Simulation summary

formula, symmetry, system, theory, remark, result, measured
"cubic iron(II,III) oxide", -, -0.8% (001) biaxial strain, DFT (PBE), -, "near-Fermi-level density of states (DOS, window half-width ≈ 0.4 eV) 0.488 states/eV per atom; maximum site-projected spin moment 3.503 μ_B", "unstrained Fe3O4 (Fd-3m): ordered moment 3.7 μB (powder, for Fe, 298 K, B (octahedral) site, room temperature uncertain)"
Ru5CoLu2B4, "Cmmm, No. 65", +1% (010) biaxial strain, DFT (PBEsol), -, "near-Fermi-level density of states (DOS, window half-width ≈ 0.4 eV) 0.659 states/eV per atom; elastic strain energy 2.980 meV atom⁻¹; mean in-plane stress σ∥ (positive = tensile) 3.813 GPa", -
Sr2BaGe3O9, "P4/mmm, No. 123", using the BaSr2Sn3O9 cell parameters, r2SCAN+rVV10, -, "near-Fermi-level density of states (DOS, window half-width ≈ 0.4 eV) 0.300 states/eV per atom", -
Mo3TaS4Se4, "P3m1, No. 156", -, DFT (r2SCAN), -, "near-Fermi-level density of states (DOS, window half-width ≈ 0.4 eV) 0.188 states/eV per atom", -
Ti7C3N4, "I4mm, No. 107", under an applied pressure of 4.5 GPa, optB88-vdW, -, "near-Fermi-level density of states (DOS, window half-width ≈ 0.4 eV) 0.317 states/eV per atom", -
In6N5As, "Cm, No. 8", -, LAK, -, "near-Fermi-level density of states (DOS, window half-width ≈ 0.4 eV) 0.054 states/eV per atom", -
Hg4Cr2As3I3, Pm, "+1.5% biaxial strain in the (100) plane, other dimensions held", DFT (PBEsol), -, "near-Fermi-level density of states (DOS, window half-width ≈ 0.4 eV) 0.245 states/eV per atom; spin polarisation in the vicinity of the Fermi level 72.01 %; maximum site-projected spin moment 3.777 μ_B; elastic strain energy 2.399 meV atom⁻¹; mean in-plane stress σ∥ (positive = tensile) 0.938 GPa", -
YbC6, "P6_3/mmc, No. 194", -0.75% (0001) biaxial strain, PBE+D4, -, "near-Fermi-level density of states (DOS, window half-width ≈ 0.4 eV) 0.198 states/eV per atom; elastic strain energy 3.136 meV atom⁻¹; mean in-plane stress σ∥ (positive = tensile) -6.588 GPa", -
AlNbHfC, "P-3m1, No. 164", -, SCAN, -, "near-Fermi-level density of states (DOS, window half-width ≈ 0.4 eV) 0.327 states/eV per atom", -
RuTiO4, "P-42_1m, No. 113", -0.5% (100) biaxial strain, DFT (r2SCAN), -, "near-Fermi-level density of states (DOS, window half-width ≈ 0.4 eV) 0.479 states/eV per atom; elastic strain energy 0.400 meV atom⁻¹; mean in-plane stress σ∥ (positive = tensile) -1.095 GPa", -
ordered Si3.5Ge0.5C3, "R3m, No. 160", under an applied pressure of 2 GPa, DFT (LDA), doubtful, "near-Fermi-level density of states (DOS, window half-width ≈ 0.4 eV) 0.129 states/eV per atom", -
Al10MoNi, "P312, No. 149", -0.5% (0001) biaxial strain, DFT (PBE), -, "near-Fermi-level density of states (DOS, window half-width ≈ 0.4 eV) 0.497 states/eV per atom; elastic strain energy 0.360 meV atom⁻¹; mean in-plane stress σ∥ (positive = tensile) -0.769 GPa", -
Ga10Fe2HfSr, "Pmmm, No. 47", -, DFT (PBEsol), -, "near-Fermi-level density of states (DOS, window half-width ≈ 0.4 eV) 0.415 states/eV per atom", -
ordered Zr0.125Ti0.875Si, "Amm2, No. 38", -1.6% (100) biaxial strain, DFT (PBE), -, "near-Fermi-level density of states (DOS, window half-width ≈ 0.4 eV) 0.581 states/eV per atom", -
AlTaHfC, "P-3m1, No. 164", "ordered, space group P-3m1, 0% unlike pairs", TPSS, -, "near-Fermi-level density of states (DOS, window half-width ≈ 0.4 eV) 0.320 states/eV per atom", -
CoAl (cobalt aluminide), "R-3m, No. 166", C2/m ordered phase, DFT (PBE), -, "near-Fermi-level density of states (DOS, window half-width ≈ 0.4 eV) 0.907 states/eV per atom; spin polarisation in the vicinity of the Fermi level -38.50 %; maximum site-projected spin moment 0.765 μ_B; energy relative to the ordered R-3m structure -0.006 meV atom⁻¹", -
Au2PdIn3Sn6, Cm, +1.5% biaxial strain in the (100) plane, DFT (PBE), -, "near-Fermi-level density of states (DOS, window half-width ≈ 0.4 eV) 0.423 states/eV per atom", -
cobalt pentlandite (Co9S8), -, -0.75% (110) biaxial strain, DFT (r2SCAN), -, "near-Fermi-level density of states (DOS, window half-width ≈ 0.4 eV) 0.403 states/eV per atom; elastic strain energy 1.375 meV atom⁻¹; mean in-plane stress σ∥ (positive = tensile) -2.047 GPa", -
NbWMo2S8, P3m1, +1% biaxial strain in the (0001) plane, PBE+D3(BJ), doubtful, "near-Fermi-level density of states (DOS, window half-width ≈ 0.4 eV) 0.188 states/eV per atom", -
Cd3S2Se, "P2/m, No. 10", -2.4% (001) biaxial strain, DFT (PBE), -, "near-Fermi-level density of states (DOS, window half-width ≈ 0.4 eV) 0.092 states/eV per atom", -
CoCd2MgO4, "Cm, No. 8", -, DFT (r2SCAN), -, "near-Fermi-level density of states (DOS, window half-width ≈ 0.4 eV) 0.269 states/eV per atom; maximum site-projected spin moment 2.394 μ_B", -
ReW3S4Se4, "P3m1, No. 156", -, GFN1-xTB (tight binding), doubtful: it relaxed to a cell whose proportions differ from the given one's by over 8%, "near-Fermi-level density of states (DOS, window half-width ≈ 0.4 eV) 0.234 states/eV per atom", -
InBiGaAlSb4, Aem2, -, MS2, -, "near-Fermi-level density of states (DOS, window half-width ≈ 0.4 eV) 0.249 states/eV per atom", -
Sb, Im-3m, -, PBE+D3(BJ), -, "near-Fermi-level density of states (DOS, window half-width ≈ 0.4 eV) 0.602 states/eV per atom; G_VRH 28.37 GPa; aggregate Young's modulus Y (VRH) 74.94 GPa; Poisson's ratio from the Hill-averaged bulk and shear moduli 0.321; longitudinal sound velocity vl (polycrystalline) 3.702 km/s; transverse acoustic velocity vT in polycrystalline form 1.901 km/s", "Sb (A7, R-3m): shear modulus 20.7 GPa; Sb (R-3m): Young's modulus 77.9 GPa (as-cast), Poisson's ratio 0.33 (293 K), longitudinal speed of sound 3.4 km/s, transverse speed of sound 1800 m/s (295 K)"